BaSrB2F10 (Imm2) | DFT-r2SCAN (remark: doubtful: the cell and its end members may not have kept one structure) | energy of mixing from BaBF5 and SrBF5 in the Amm2 structure 1.906 meV/atom